orthorhombic MgFeO₂ (Pmmm, #47), +1% biaxial strain parallel to (001)
functional: DFT-PBEsol
magnetization M: 0.00 μB/atom

orthorhombic Fe₂GaO₄ (Imma, #74), +0.5% biaxial strain parallel to (100)
functional: DFT-PBEsol
magnetization M: 0.08 μB/atom
experiment: unstrained Fe2GaO4 (spinel, Fd-3m): saturation moment per atom 0.667 μB (slowly cooled)

orthorhombic TlCrO₃ (Pnma, #62)
functional: DFT-r2SCAN
magnetization M: 0.00 μB/atom

hexagonal ScVSe₂Te₂ (P6̄m2, #187)
functional: PBE+D3(BJ)
magnetization M: 0.20 μB/atom

rhombohedral Fe₂PBr (R3̄m, #166), under an applied pressure of 6 GPa
functional: revTPSS
magnetization M: 0.49 μB/atom

rhombohedral PdNi (R3̄m, #166), -1% biaxial strain parallel to (0001)
functional: WC
magnetization M: 0.52 μB/atom

TiPtSe2Te2 (P-3m1), at 2 GPa
functional: rev-vdW-DF2
magnetization M: 0.05 μB/atom

Y3Ni13B2 (P6/mmm), +1% biaxial strain in the (0001) plane
functional: DFT-PBEsol
magnetization M: 0.06 μB/atom
experiment: unstrained Y3Ni13B2 (phase not stated): saturation moment per atom 0.0139 μB (5 K, in 5 T, weak ferromagnetism)